{"formula": "Tl2SI6", "sg": "No. 225", "xc": "r2SCAN+rVV10", "average electron effective mass [mₑ]": 0.18}
{"formula": "Y4CuBi", "sg": "P21/m", "xc": "r²SCAN", "shortest Y–Cu distance [angstrom]": 2.73, "shortest Y–Bi distance [angstrom]": 3.18}
{"formula": "scandium gold carbide (Sc3AuC)", "sg": "No. 140", "xc": "r²SCAN", "dip position in the reflection spectrum [nm]": 460, "R_min at the reflectivity dip [%]": 43}
{"formula": "CaRuIn4", "sg": "Cmcm", "xc": "r²SCAN", "reflectivity for light of wavelength 450 nm [%]": 55, "reflectivity for light of wavelength 550 nm [%]": 60, "reflectivity for light of wavelength 633 nm [%]": 61, "reflectivity for light of wavelength 650 nm [%]": 62}
{"formula": "iron titanium niobium oxide (FeTiNbO6)", "sg": "No. 102", "xc": "r2SCAN+U", "calculated smallest direct band-gap energy E_g,dir [eV]": 2.36}
{"formula": "FeNi3Pt4 intermetallic", "sg": "No. 139", "xc": "r²SCAN", "total DOS at the Fermi energy calculated with SOC [per eV per atom]": 0.84, "binding energy per atom relative to free atoms (SOC included) [eV per atom]": 5.07}
{"formula": "GdCr4Al8 intermetallic", "sg": "No. 139", "xc": "r²SCAN", "Gd 5d PDOS at E_F (states/eV/Gd atom)": 0.41, "Gd 4f PDOS at E_F (states/eV/Gd atom)": 0.024, "Cr 3d PDOS at E_F (states/eV/Cr atom)": 0.39, "Al 3p PDOS at E_F (states/eV/Al atom)": 0.14}
{"formula": "Cr3Sb(PO4)6", "sg": "No. 1", "xc": "r2SCAN+U", "hole effective mass at 20 degrees from the direction perpendicular to the bc plane [mₑ]": 3.6, "effective mass of holes at an angle of 19° to [01−1] [mₑ]": 11, "effective mass of holes at an angle of 6° to [011] [mₑ]": 19}